Calculated properties

We ran r2SCAN+D3(BJ) on Zr3S3Se2Te (No. 8) (-1.5% biaxial strain in the (001) plane) and found that its calculated band gap is 0.0 eV.